Calculated properties

diamond cubic elemental silicon, pair made of a Pt substitutional and C at an interstitial site (Pt<sub>Si</sub>–C<sub>i</sub>), charge +1, spin 1/2, about Cs symmetry, nucleus: Si with 1 C at 1.81 Å, 3 Si at 2.34 to 2.44 Å and 1 Pt at 2.45 Å, 1.81 Å from the atom with the most spin by DFT-HSE06 -> atomic spin population (Voronoi partitioning) 0.011 electrons, PAW-sphere s spin population of the atom -0.004 electrons, N<sub>p</sub>↑ − N<sub>p</sub>↓ in the atom's PAW sphere -0.013 electrons, d-projected spin magnetization within the atom's PAW sphere 0.014 electrons
4H-carborundum [P6<sub>3</sub>mc], pair made of substitutional P on the Si site and a C self-interstitial (P<sub>Si</sub>–C<sub>i</sub>), 4H polytype, charge +1, spin 1, on the hexagonal site of Si, about Cs symmetry, nucleus: P with 4 C at 1.70 to 1.82 Å, part of the defect, 2.61 Å from the atom with the most spin by r²SCAN on HSE06 geometries -> atomic spin population (Voronoi partitioning) 0.086 electrons
β-Si3N4 [P63/m], Sb on N's site, charge +1, spin 1/2, on the N site with 3 Si at a mean 1.74 Å, about Cs symmetry, nucleus: Si with 4 N at 1.72 to 1.74 Å, 4.17 Å from the atom with the most spin, mean of 2 alike by DFT-HSE06 (remark: this charge is never the stable one) -> atomic spin population (Voronoi partitioning) 0.005 electrons, PAW-sphere s spin population of the atom 0.001 electrons, N<sub>p</sub>↑ − N<sub>p</sub>↓ in the atom's PAW sphere 0.002 electrons, d-projected spin magnetization within the atom's PAW sphere 0.001 electrons
α-quartz SiO2 [P3221], B on Si's site next to N on O's site, charge +1, spin 1/2, about C1 symmetry, nucleus: Si with 3 O at 1.59 to 1.60 Å and 1 N at 1.89 Å, 1.89 Å from the atom with the most spin by DFT-HSE06 -> atomic spin population (Voronoi partitioning) 0.001 electrons, PAW-sphere s spin population of the atom -0.003 electrons, N<sub>p</sub>↑ − N<sub>p</sub>↓ in the atom's PAW sphere -0.005 electrons, d-projected spin magnetization within the atom's PAW sphere 0.002 electrons
m-hafnium dioxide, missing O atom (v<sub>O</sub>), charge -1, spin 1/2, on the O site with 4 Hf at a mean 2.20 Å, about C1 symmetry, nucleus: Hf with 6 O at 2.02 to 2.29 Å, 3.27 Å from the atom with the most spin by r²SCAN on HSE06 geometries -> atomic spin population (Voronoi partitioning) 0.098 electrons